When CaInAlGe2 [P3m1] is calculated with HSE06, the incompressibility is 54 GPa. When InAlS2 [I4/mcm] is calculated with PBEsol, the incompressibility is 40 GPa. When BeCu2 [I4/mmm] is calculated with PET-OMat-S (machine-learned potential), the incompressibility is 144 GPa. We ran PET-OMAD-S (machine-learned potential) on Ga3PBi2 [P3m1] and found that its incompressibility is 47 GPa. We ran rigid-ion Morse (force field) on ordered Ba0.875Sr0.125O [P-6m2] and found that its incompressibility is 57 GPa. We ran PBEsol on Ti2PdFeZn2In2 [P-4m2] and found that its incompressibility is 127 GPa. We ran HSE06 on LaZrCo2 [P4/mmm] and found that its incompressibility is 109 GPa. When RbHI2 [I4/mcm] is calculated with PBEsol, the incompressibility is 10 GPa. We ran PBEsol on TaNb2Mo3 [Amm2] and found that its incompressibility is 234 GPa. We ran PBEsol on MgNiO2 [Pmmm] and found that its incompressibility is 189 GPa. We ran PBEsol on Lu2Ni2GeSi [P-6m2] and found that its incompressibility is 120 GPa. When SrZnAsF [P4/nmm] is calculated with PET-OMAD-S (machine-learned potential), the incompressibility is 57 GPa. We ran HISS on Ag2InGaTeSe3 [P1] and found that its incompressibility is 52 GPa. We ran HSE06 on Dy2CuAu [Fm-3m] and found that its incompressibility is 79 GPa. When TiMg2 [P6/mmm] is calculated with MACE-MPA-0 (machine-learned potential), the incompressibility is 68 GPa. When NiRu3 [C2/m] is calculated with PBEsol, the incompressibility is 312 GPa. When Zr4GeC2P [P-6m2] is calculated with PBEsol, the incompressibility is 166 GPa. When YZnIn2 [P4/mmm] is calculated with PBEsol, the incompressibility is 69 GPa. When BeCd2S3 [I-4m2] is calculated with r2SCAN, the incompressibility is 70 GPa. When AuInTe2 [I-42m] is calculated with PBEsol, the incompressibility is 19 GPa. When Al2TeS4 [C2/m] is calculated with rVV10, the incompressibility is 22 GPa. When Sc4YAl3N8 [R3m] is calculated with PET-MAD-S 1.6 (machine-learned potential), the incompressibility is 210 GPa. When TiHfGe [P4/nmm] is calculated with PBEsol, the incompressibility is 122 GPa. We ran PBEsol on BaAuSn [Imm2] and found that its incompressibility is 50 GPa.